Compound, Space group, Case, Functional, Remark, Result, experimental value
YSc3In2N6, Cm, -1.5% uniaxial strain along [100], WC, doubtful, electron effective mass 0.35 m_e, -
H2TeO4, P212121, "-2.25% biaxial strain in the (001) plane, other dimensions held", MACE-MPA-0+D3(BJ) (machine-learned potential), -, ΔE vs. the undeformed cell 2.200 meV per atom; avg. in-plane stress (+ = tension) -1.328 GPa, -
tiemannite (HgSe), -, (111) plane strained biaxially by -2.4%, PBE0, -, calculated band gap Eg 0.00 eV, unstrained HgSe (F-43m): band gap 0.0 eV (zero-gap material)
InGaAl2O6, R3, -, HSE06@PBE, -, calculated band gap Eg 4.76 eV, -
NaLiMn3O6, "C2, monoclinic", -, GGA-PBEsol, -, lowest optical phonon frequency at Γ (imaginary shown as negative) 128.4 cm^-1, -
NbSSe, "P-6m2, hexagonal", uniaxial [0001] strain of +3%, r2SCAN meta-GGA, -, calculated band gap Eg 0.00 eV, -
TaTiN2, "P4/mmm, tetragonal", -, DFT-LDA, -, mean atomic volume 9.7 Å³ per atom, -
Si6O, "P-31c, trigonal", -, GGA-PBEsol, -, calculated band gap Eg 0.00 eV, -
PtCo2Al6, "Immm, orthorhombic", -, GGA-PBE, -, heat of formation -0.49 eV atom⁻¹, -
CaSe, Fm-3m, on the lattice of PbSe, DFT-LDA, -, hole effective mass (harmonic mean over directions) 0.388 m_e, -
CaGe2, "Cmmm, orthorhombic", -, MACE-MPA-0 (machine-learned potential), -, E − E(P63mc) 83.49 meV per atom, -
CuCl2, "P4/mmm, tetragonal", -, DFT-LDA, doubtful, DOS within ~0.2 eV of EF 0.738 states/eV per atom, -